Simulation summary

Compound  Space group  Case  Functional  Softest optical mode frequency at q = 0 (negative if unstable) [cm-1]  one-third of the trace of the high-frequency dielectric tensor  Static refractive index n(0) averaged over directions
MgZnO2  Cm  -0.75% biaxial strain in the (001) plane  PBEsol  105.7  3.734  1.932